First-principles data

## monoclinic Ca2ZnGa6 (C2/m), (110) surface, film 5.0 angstroms in thickness
HSE results
remark: doubtful
near-Fermi-level density of states (DOS, window half-width ≈ 0.2 eV): 0.300 states/eV per atom

## tetragonal ordered Hg0.5Zn0.5Se (I-42d)
PET-OMat-S (machine-learned potential) results
elastic constant C44: 28.13 GPa
ν (Hill average): 0.318
longitudinal wave speed c_L in a polycrystal: 3.383 km/s
transverse elastic wave velocity in the polycrystal: 1.748 km/s
θ_D^el: 194.4 K

## tetragonal Sc3Rh2Al (P4/mmm), (110) surface, film 4.6 angstroms in thickness
PET-OMAD-S (machine-learned potential) results
γ_surf: 1.4 J/m²

## elemental iron, (0001) surface slab, film thickness ~8 Å
MS0 results
calculated electronic band gap: 0.0 eV

## Cd3HgTe4 (Amm2), Se substituting for Te (next to 4 Cd), 1 in 16
mBEEF results
calculated largest spacing between adjacent energy levels near the Fermi level: 0.508 eV
calculated HOMO-LUMO gap: 0.508 eV
observed: Cd0.75Hg0.25Te (alloy, F-43m): optical gap = 1.15 eV (film, electrodeposited as x = 0.72, annealed at 300 C with Hg loss, optical absorption)

## CaRu2BSn2 (P4/mmm)
DFT-LDA results
calculated electronic band gap: 0.0 eV

## Co4Pd3 (Immm), (100) surface, 6.5 Å film
MEAM (force field) results
γ_surf: 2.0 J/m²

## hexagonal uranium(V,VI) oxide (P-62m), (10-10) surface, film 17.6 angstroms in thickness
GGA-PBEsol results
remark: doubtful
vacuum work function: 3.6 eV

## ZrReS4, nanosheet
HLE17 results
near-Fermi-level density of states (DOS, window half-width ≈ 0.4 eV): 0.481 states/eV per atom

## tetragonal Sr4Fe3IrSi4 (P-4m2), neutral silicon vacancy (VSi) (next to 4 Fe), relative to the pure elements, supercell of 24 atoms
DFT-LDA results
remark: doubtful: it includes the strain energy of another functional's geometry
defect formation energy: 4.0 eV

## Al5W (P6322), Bi on the Al site (site 3 of 3), 1/30 substitution
SCAN+rVV10 results
near-Fermi-level density of states (DOS, window half-width ≈ 0.4 eV): 0.230 states/eV per atom

## tetragonal Ba8AgAs5 (I-4), germanium substituting for arsenic (GeAs) (site 1 of 2), 5% Ge doping
B1WC results
remark: doubtful: differences from other cells or methods may come from unequal k-meshes, smearings or other settings
largest single-site spin moment (m_max): 0.257 μB